Calculated properties

MgSnTe₂ (space group R3̄m), at 1.5 GPa by HSE12s -> electronic DOS in a window of about ±0.2 eV centered on the Fermi energy 0.017 states/eV per atom
Sc₃CoAl₃Ge₂ (space group P6̄2m), +1% biaxial strain in the (10-10) plane by SCAN+rVV10 -> electronic DOS in a window of about ±0.2 eV centered on the Fermi energy 0.288 states/eV per atom, strain-induced change in total energy 2.050 meV per atom, mean biaxial stress (tension positive) 2.339 GPa